Computed values

ScHf3Al8 in R3m by r2SCAN -> net magnetization 0.00 μ_B/atom
SrCu2GeSe4 in I222 by r2SCAN+rVV10 -> net magnetization 0.00 μ_B/atom
Tl2Ti2O5 in Pbam, no. 55 by r2SCAN -> net magnetization 0.00 μ_B/atom
La2Al2B9 in I4/mmm, no. 139 by PBEsol -> net magnetization 0.00 μ_B/atom
NiIr2Ge6 in P4/mbm, no. 127 by r2SCAN -> net magnetization 0.00 μ_B/atom
Ni3Pt2Ga10 in P4/mbm by r2SCAN -> net magnetization 0.00 μ_B/atom
Nb2MoCN2 in Pmm2, no. 25 by r2SCAN -> net magnetization 0.00 μ_B/atom
strontium metatantalate in P42/mnm, no. 136 by r2SCAN -> net magnetization 0.00 μ_B/atom
RbInHfO4 in P21/m, no. 11 by r2SCAN -> net magnetization 0.00 μ_B/atom
KInF3 in P21/c by r2SCAN+rVV10 -> net magnetization 0.00 μ_B/atom
niobium(V) oxide in Pmmn, no. 59 by r2SCAN+rVV10 -> net magnetization 0.00 μ_B/atom
Cs3BaSrBiO6 in C2, no. 5 by r2SCAN -> net magnetization 0.00 μ_B/atom